1. orthorhombic AlAsGaN (Pmm2, no. 25): SevenNet-0 (machine-learned potential) energy of mixing from Ga2NAs and Al2NAs in the P-4m2 structure -21.92 meV/atom